Mn2FeCoAs8 (C2/m)
functional: PBEsol
mean bond length at the Fe site for 6-fold coordination: 2.346 Å
mean bond length at the Co site for 6-fold coordination: 2.360 Å